Simulation summary

When Mg3Na2P2S in P4/mmm (-2.4% biaxial strain in the (001) plane) is calculated with WC, the mean atomic volume is 18 Å³/atom.